formula  space group  case  functional  remark  result
CW  No. 187  randomly distributed Ru_W substitutional defects, 24% of W sites, equivalent to 11.8 per 100 total lattice sites, no thermal vibrations, isotropic average  PBEsol + Kubo-Greenwood  -  residual resistivity 167 μΩ cm; residual resistivity per defect concentration 14 μΩ cm per % of sites
cubic O₃Y₂  No. 206  Bi incorporated on the Y sublattice (Bi_{Y}), 6-fold O-coordinated Y site, mean distance 2.28 Å, total magnetic moment 1 μB for q = -1 and 0 μB for q = -2, metastable configuration for q = -2  DD-r2SCAN  one charge is never the lowest (negative U); the host also self-traps holes; such values missed their lab check  vertical emission energy if radiative (hole capture at charge -2) 4.05 eV; vertical photoionization energy (hole release from charge -1) 6.71 eV
the intermediate in the aqueous oxidation of the Si-Si bond of SiH-Si at a corner of a ten-atom cage cut from silicon and capped with H, as on a (111) face (a cluster model of silicon) by peracetic acid with HF  -  3 further explicit waters, etchant at 1 mol/L, its parts already together, multistep oxidation; at this point: adduct  B3LYP-D4/C-PCM  -  Si-Si distance (bond to the leaving group) 2.360 Å; Si-O distance (new bond) 1.953 Å; angle between the new bond and the bond to the leaving group 83 degrees
reaction Ru(CH2CHCH2)2(cod)* → Ru(CH2CHCH2)(CH2CCH2)(cod)* + H* on Ru(0001) precovered with 1.9 CH2CHCH2 per nm²  -  1.59 nm² cell, cod: 1,5-cyclooctadiene  r2SCAN+rVV10//rev-vdW-DF2  the same calculation in rev-vdW-DF2 missed its lab check on clean surfaces' barriers; it binds differently on the clean surface  energy of the transition state less that on the clean surface, both relative to the gas 0.68 eV
polar Pca2_1 ZrO₂(001) slab between the Ta faces of two TaN(111) electrodes shorted together  -  abrupt monodomain MFM stack, ferroelectric of 8 cation layers, rs-TaN strained to its lattice, P with respect to cubic fluorite  r2SCAN+rVV10  not checked against measurements; an electrode reconstructed  out-of-plane electric field in the film (negative if it opposes the polarization) 4.3 MV/cm
CH2CH adsorbed on Al/Cu-terminated θ-CuAl2(101)  -  -  rev-vdW-DF2  -  net Bader charge on the adsorbate -0.78 e; work function change on adsorption (one adsorbate per 1.41 nm²) -0.18 eV; highest harmonic wavenumber of the adsorbate 3076 cm-1
MgF₂(110) facet  -  ligand transfer F* + SiCl3(CH3) → Cl* + SiFCl2(CH3), which hands Cl to a top Mg atom (originally bonded to 5 F), lateral cell area of 1.58 nm²  HSE06-D3(BJ)//r2SCAN+rVV10  not checked against measurements  adsorption energy before reaction (negative if bound) -1.01 eV; reaction energy (from the separated reactants to the adsorbed products, before desorption) -0.74 eV
gas-phase protolysis Pt(CH3)2(cod) + PH3 → Pt(CH3)(PH2)(cod) + CH4  -  cod: 1,5-cyclooctadiene  ωB97X-D3(BJ)  -  Pt-P distance (new bond in the first product) 2.31 Å; Pt-P Mayer bond order (new bond in the first product) 0.99; Hirshfeld charge on the Pt in the first product 0.31 e; H-C distance (new bond in the second product) 1.10 Å; H-C Mayer bond order (new bond in the second product) 1.00
surface reaction SiH₃N(CH₃)₂(ad) → N(CH₃)₂(ad) + SiH₃(ad) on Si-terminated TaSi₂(101̄2) after deposition of 11.8 Si atoms/nm²  -  simulation cell of 1.53 nm² in the surface plane  r2SCAN+rVV10//rev-vdW-DF2  the same calculation in rev-vdW-DF2 missed its lab check on clean surfaces' barriers  activation barrier from the adsorbed reactant 0.51 eV; reverse activation barrier from the separately adsorbed products 1.25 eV; energy of the transition state relative to the gas-phase reactant -0.71 eV
wurtzite AlN  -  Zn incorporated on the Al sublattice next to a N-site vacancy (Zn_{Al}–V_{N}), total magnetic moment 1 μB for q = -1 and 0 μB for q = -2  HISS + one-dimensional multiphonon theory with HSE06 coupling  such values missed their lab check badly, and real capture can be far faster  direct multiphonon capture cross-section at 300 K (electron capture at charge -1) 3.3e-18 cm²
diamond (C)  -  substitutional B dopant next to a substitutional Ge dopant (B_{C}–Ge_{C}), charge 0, spin 1/2, about C3v symmetry, nucleus: C with 3 C at 1.51 to 1.52 Å and 1 Ge at 1.78 Å, 2.97 Å from the atom with the most spin, mean of 3 alike  HSE06 hybrid DFT  -  isotropic ¹³C hyperfine coupling a 4.59 MHz; axial ¹³C hyperfine coupling b (A∥ = a + 2b) 3.98 MHz; net spin on the atom (in its Voronoi cell) 0.028 electrons; net s spin on the atom (in its PAW sphere) 0.001 electrons; net p spin on the atom (in its PAW sphere) 0.017 electrons
OSr  No. 225  (111) cleavage, stepped cleavage, 7.30 × 7.30 Å surface cell, γ = 60°  HSE06 on r2SCAN geometries  not checked against measurements; may depend on the slab's thickness; may be of another magnetic state  relaxed work of separation (both faces together, for the lowest structure found in r2SCAN) 2.62 J/m²
HfO₄Zr  No. 65  Ce incorporated on the Zr sublattice (Ce_{Zr})  HSE06 hybrid DFT  less sure for a partly filled d or f shell; the host's gap may be too narrow; not checked against measurements  transition level above valence band (0/-1) 3.40 eV; transition level below conduction band (0/-1) 1.96 eV
O-site N in amorphous Ga-Zn mixed oxide ([Ga]:[Zn] = 1:1)  -  Fermi level at Ec, μ referenced to ½E[N₂] and ½E[O₂]  HSE06 hybrid DFT  a learned potential made the glass; not checked against measurements, and a related check on crystals missed  standard deviation over sites of the formation energy (charge +1) 0.41 eV; standard deviation over sites of the formation energy (charge -1) 0.29 eV
amorphous-phase In₂O₃  -  H atom (of a hydroxyl; nearest O at 0.967 and 2.27 Å; its O has In at 2.23 Å (which has 7 O), In at 2.24 Å (6 O), In at 2.52 Å (5 O)) at interstitial H (charge -1; as a hydroxyl; nearest metals In at 2.5 Å, In at 2.7 Å, In at 2.9 Å, In at 2.9 Å and In at 3.1 Å)  r2SCAN meta-GGA  such values missed their lab check, which had only other elements; a learned potential made the glass; the structure isn't a minimum in HSE06; it may ionize in a larger cell; metals trap two of the electrons, and in HSE06 such forms are almost never as stable as charge +1  quadrupole coupling C_Q of ²H 0.303 MHz; field-gradient asymmetry η 0.03
Si  Fd-3m  cleavage through a sheet of P on Si sites in the (111) plane, 3.9 P per nm² or 1 per 2 primitive cells of the plane, neutral cell, cut between atomic planes 2.36 Å apart  r2SCAN meta-GGA  not checked against measurements; may depend on the slab's thickness; less certain, as the guest may lift the face's reconstruction  change in the relaxed work of separation per P atom (its segregation energy from the crystal to the new surface, negative if it embrittles) -1.53 eV; relative change in the relaxed work of separation (from the pure crystal's) -31.6 %; relaxed work of separation (both faces together) 2.07 J/m²
SnS₂-supported SnSSe layer (Se-Sn-S bottom to top) in AbC CbA registry  -  stacking listed bottom to top, anions in uppercase, layers strained to a common in-plane lattice constant  optB86b-vdW  not checked against measurements  electrostatic potential step (vacuum above minus below) -354.9 mV
wurtzite GaN  No. 186  Mg incorporated on the Ga sublattice next to Mn incorporated on the Ga sublattice (Mg_{Ga}–Mn_{Ga}), charge -1, spin 2, about Cs symmetry, nucleus: N with 1 Mn at 1.89 Å, 2 Ga at 1.92 Å and 1 Mg at 2.09 Å, 1.89 Å from the atom with the most spin  HSE06 hybrid DFT  -  net p spin on the atom (in its PAW sphere) -0.076 electrons
AsIn  No. 216  pulled along [111] under a steady isostatic pressure of 4 GPa, otherwise free to deform, stress and strain zeroed after pressurization  r2SCAN meta-GGA  -  transverse strain (along [1-10], at 1% tensile strain) -0.3 %; transverse strain (along [1-10], at 2.5% tensile strain) -0.7 %; transverse strain (along [1-10], at 5% tensile strain) -1.3 %; transverse strain (along [1-10], at 7.5% tensile strain) -1.8 %; transverse strain (along [1-10], at 10% tensile strain) -2.3 %; transverse strain (along [1-10], at 12.5% tensile strain) -2.7 %
silicon-doped wurtzite Al₀.₇₅Sc₀.₂₅N (6.25% of the cation sites) with 2.08% compensating cation vacancies  -  film orientation (0001), biaxial strain +2%, one Al₃₂Sc₁₂Si₃N₄₈ SQS, switching path: uniform, via layered hexagonal  DFT (PBEsol)  not checked against measurements  switching barrier 134.2 meV per formula unit; energy of the reversed state relative to the start, with the dopants left in place 0.1 meV per formula unit; spontaneous polarization (half the charge switched along c) 102.6 μC/cm²
aqueous-phase Si–O bond breaking in the Si(OH)₃-OB(OH)₂ borosilicate-glass cluster model by anionic OH⁻ with N(CH₃)₄⁺  -  3 additional explicit water molecules, 1 M preassociated etchant, associative pathway  LC-ωPBE-D3(BJ)/SMD//B3LYP-D4  this method missed its lab check; the change with temperature is unreliable  log10 of the Eyring rate per bond in s⁻¹ (80 °C, 1 mol/L of preassociated etchant) 4.2
monoclinic ZrO2  P21/c  C on O's site next to Ga on Zr's site, charge 0, spin 1/2, on the O site with 3 Zr at a mean 2.09 Å, about C1 symmetry, nucleus: Zr with 7 O at 2.04 to 2.35 Å, 3.32 Å from the atom with the most spin  HSE06 hybrid DFT  this charge is never the stable one; the isotropic part is numerically unsure by about 3 MHz; the isotropic part lacks core polarization  isotropic ⁹¹Zr hyperfine coupling a -8.32 MHz
clean (2×2)-reconstructed InAs(111)B surface  -  neutral C atom on As's site, 1.92 nm² slab cell  r2SCAN+rVV10  -  mean length of the C atom's bonds to the host (in an adatom's place) 1.92 Å; mean length of the C atom's bonds to the host (in the top atomic layer (a site that bears an adatom)) 2.18 Å; mean length of the C atom's bonds to the host (in the top atomic layer (a threefold site)) 2.18 Å; mean length of the C atom's bonds to the host (in the third atomic layer) 2.20 Å; mean length of the C atom's bonds to the host (in the fifth atomic layer) 2.23 Å
gaseous Au(NH3)  -  name: amminegold  binary-encounter-Bethe (BEB) theory on G0W0 levels//ωB97X-D3(BJ)  not checked against measurements  total electron-impact ionization cross section at 50 eV 11.4 Å²; total electron-impact ionization cross section at 70 eV 11.8 Å²; total electron-impact ionization cross section at 100 eV 11.4 Å²; total electron-impact ionization cross section at 200 eV 9.08 Å²; total electron-impact ionization cross section at 500 eV 5.41 Å²; total electron-impact ionization cross section at 1000 eV 3.30 Å²
Sr-substituted polar orthorhombic HfO₂ with Sr on 3.12% of cation sites, having compensating vacancies on 1.56% and uncompensated vacancies on 1.56% of its O sites  -  zero stress, single Hf₃₁SrO₆₂ SQS, single domain, axis 1 ∥ long axis, axis 3 ∥ P (fluorite reference)  r2SCAN+rVV10  not checked against measurements  elastic constant C44 93 GPa; elastic constant C55 90 GPa; elastic constant C66 125 GPa
gas-phase reaction Mo(PF3)5 → Mo(PF3)4 + PF3  -  -  a collision-limit estimate on r2SCAN-D4//PBE0-D3(BJ)  not checked against measurements  log10 of an upper bound on the high-pressure rate constant in s⁻¹ (200 °C) 0.4; log10 of an upper bound on the high-pressure rate constant in s⁻¹ (300 °C) 3.6; log10 of an upper bound on the high-pressure rate constant in s⁻¹ (400 °C) 5.9
bare Al(111)  -  band of the rock of CH3 bonded to Si (the 3rd highest in wavenumber of 3 such; one mode per cell) at the reacting site before the step SiMe3* → SiMe2* + Me* (earlier: SiMe3(NMe2) dissociates at its bond to NMe2), 1.1 nm² cell  r2SCAN+rVV10  such values missed their lab check in r2SCAN+rVV10  harmonic wavenumber 667 cm-1; harmonic wavenumber with D in place of H 501 cm-1
Si dangling bond (backed by two Si and one Ge) with added Cl near the interface of SiO2 on Si0.5Ge0.5(001) strained to Si  -  0.8 Å from interface 2 on the Si₀.₅Ge₀.₅ side  HISS  one site in one model; the site was built around H, so may be tight; a lower structure may be missing; not checked against measurements  binding energy (positive if bound) relative to a free Cl atom (charge 0 before and after) 3.36 eV; binding energy (positive if bound) relative to a free Cl atom (Fermi level at the VBM of Si0.5Ge0.5) 3.36 eV; binding energy (positive if bound) relative to a free Cl atom (Fermi level at mid-gap of Si0.5Ge0.5) 3.36 eV; binding energy (positive if bound) relative to a free Cl atom (Fermi level at the CBM of Si0.5Ge0.5) 3.09 eV
solid Ba(C17H29)2(thf) (C17H29 has SMILES CC(C)(C)c1cc(C(C)(C)C)[c-](C(C)(C)C)c1)  -  molecular solid crystallizing in P21/c, primitive cell containing 4 formula units  rev-vdW-DF2  -  mean Ba-O bond length 2.769 Å; mean Ba-C bond length 3.034 Å; shortest intermolecular C-H contact 2.62 Å; shortest intermolecular H-H contact 2.14 Å; shortest intermolecular C-C contact 3.51 Å
β-CSi  -  Sn incorporated on the C sublattice (Sn_{C}), charge state +3, 3 unpaired electrons  r2SCAN meta-GGA  -  distance from Sn to Si (the 4 nearest Si) 2.37 Å; stretching force constant between Sn and Si (the 4 nearest Si) 12.6 eV/Å²
AlCl₂(a) → AlCl(a) + Cl(a) on the Rh(100) facet  -  -  optB88-vdW//rev-vdW-DF2  the same calculation in rev-vdW-DF2 missed its lab check  activation barrier from the adsorbed reactant 0.03 eV
Pd₂Si  No. 189  Li solute, rich limits from the elemental reference phases or the onset of spontaneous vacancy formation, neglecting secondary compound phases  optB86b-vdW on r2SCAN geometries  the same calculation in r2SCAN missed its lab check; this route is in doubt  equilibrium activation energy of diffusion by Pd vacancies, from its most stable site (Pd-rich) 4.08 eV; equilibrium activation energy of diffusion by Pd vacancies, from its most stable site (Si-rich) 1.83 eV